CuTi4N2 (Cmcm, no. 63) by r2SCAN -> ε_1 at 633 nm 0.31, imaginary relative permittivity (2nk) at 633 nm 20
SrGe2 (R-3m, no. 166) by r2SCAN -> number of 4s electrons per germanium atom in filled states 1.5, barycentre of the filled part of the Ge 4s band referenced to the Fermi energy -8.71 eV, number of 4p electrons per germanium atom in filled states 3.1, barycentre of the filled part of the Ge 4p band referenced to the Fermi energy -2.95 eV